{"formula": "yttrium hafnium selenide Y2HfSe5", "sg": "Pnma", "xc": "r²SCAN + SOC", "valence spin splitting [meV]": 0.00, "valence spin splitting coefficient α [eV Å]": 0.00, "conduction spin splitting [meV]": 0.00, "conduction spin splitting coefficient α [eV Å]": 0.00}
{"formula": "calcium zinc tin oxide Ca2ZnSnO5", "sg": "Cmc21", "xc": "r²SCAN", "calculated least direct gap [eV]": 2.60, "calculated band gap with spin-orbit coupling [eV]": 2.60}
{"formula": "intermetallic Y8Ag2In", "sg": "C2/m", "xc": "r²SCAN", "bulk modulus [GPa]": 52}
{"formula": "cesium sodium thallium chloride CsNa2Tl3Cl6", "sg": "C2/m", "xc": "HSE06", "calculated band gap [eV]": 4.15}
{"formula": "Ti6Sb2S", "sg": "P-62m", "case": "Mössbauer signal from 121Sb nuclei", "xc": "r²SCAN", "isomer shift against InSb (Sb) [mm/s]": 2.14, "quadrupole coupling (Sb) [mm/s]": -1.85, "field gradient Vzz (Sb) [×10²¹ V/m²]": 4.22, "field gradient's asymmetry (Sb)": 0.00}
{"formula": "intermetallic FeNiPt4Ga2", "sg": "P4/mmm", "xc": "r²SCAN", "log moment slope with log volume": 0.73, "hydrostatic bulk modulus [GPa]": 207}
{"formula": "intermetallic ScZnGa6", "sg": "Cmmm", "xc": "r²SCAN", "electrons per atom (filled shells, Sc 3d)": 2.1, "band centre from the Fermi level (filled shells, Sc 3d) [eV]": -2.27, "electrons per atom (filled shells, Zn 3d)": 9.9, "band centre from the Fermi level (filled shells, Zn 3d) [eV]": -7.92, "electrons per atom (filled shells, Ga 4s)": 1.2, "band centre from the Fermi level (filled shells, Ga 4s) [eV]": -6.06}
{"formula": "intermetallic HfRhZn11", "sg": "C2/m", "xc": "r²SCAN", "volume [Å³ per atom]": 14.6}
{"formula": "lanthanum aluminum silicide La2Al3Si2", "sg": "C2/m", "xc": "r²SCAN", "absorption of a small sphere in water (400 to 700 nm) [μm²/μm³]": 12, "absorption of a small sphere in water (700 to 1350 nm) [μm²/μm³]": 4.3}
{"formula": "lithium plutonium tin chloride LiPuSnCl6", "sg": "P-31c", "xc": "r²SCAN+rVV10", "magnetisation [T]": 0.24}
{"formula": "Cr4AsP3", "sg": "Pmm2", "xc": "r²SCAN", "net moment [μB per atom]": 0.00}
{"formula": "intermetallic La2RuAl3", "sg": "R-3m", "xc": "r²SCAN", "colour CIELAB (L*)": 81, "colour CIELAB (a*)": 0.00, "colour CIELAB (b*)": 4, "colour CIELAB (C*)": 4}
{"formula": "intermetallic HfFeIrSn", "sg": "F-43m", "xc": "r²SCAN + SOC", "magnetic anisotropy constant [MJ/m³]": -1.73, "magnetic anisotropy energy [meV per magnetic atom]": -0.71}
{"formula": "K3LuSb2O6", "sg": "P-3m1", "xc": "r²SCAN", "nearest neighbours (Sb–O) [Å]": 1.93, "nearest neighbours (Lu–O) [Å]": 2.21, "nearest neighbours (K–O) [Å]": 2.84}
{"formula": "intermetallic BaMgZn2Al", "sg": "I-4m2", "xc": "r²SCAN", "magnetisation [T]": 0.045, "spin polarisation at Fermi level [%]": 10}
{"formula": "Nd3Si2S8Br", "sg": "C2/c", "xc": "r²SCAN", "mean Bader charge (Nd) [e]": 2.02, "mean Bader charge (Si) [e]": 2.74, "mean Bader charge (S) [e]": -1.35, "mean Bader charge (Br) [e]": -0.70}